Compound  Symmetry  System  Theory  Remark  Theoretical bandgap energy [eV]
CuHg2GaSe4  Fmm2  -  HSE06 hybrid DFT  -  0.49
Cu2CdSiTe3S  Pc, no. 7  -  HSE12s  -  1.44
Pt3Cu4  C2/m, no. 12  -  HSE06 hybrid DFT  -  0.00
Pt2Al  -  (100)-oriented film, thickness ~11 Å, Pd replacing the outermost Pt atoms  HISS  -  0.00
pseudobrookite-type Sc2TiO5  -  (001)-oriented surface, 10.0-Å-thick slab  HSE12s  -  5.65
Cs3Au2Br  P4/mmm, no. 123  -  HSE06 hybrid DFT  -  2.02
ZnPb4Se4Te  I4mm, no. 107  -  HSE06 hybrid DFT  -  0.76
TaAlN2  P3m1, no. 156  (11-20)-oriented surface, 9.3-Å-thick slab  HSEsol  doubtful  0.50
Ba4Zn2BiSb3  Cm, no. 8  -  HSE06 hybrid DFT  -  0.66
Sc3Zr  P6_3/mmc, no. 194  (0001)-oriented surface, 10.1-Å-thick slab  r2SCAN+D3(BJ)-ATM  -  0.00
SnGeSb4Te8  Pm, no. 6  atomically thin sheet, 1-layer slab  SCAN+rVV10  -  0.24
CaCo4Sn6  -  (001)-oriented film, thickness t ≈ 9 Å (ordered-cell indices)  HSE12s  -  0.00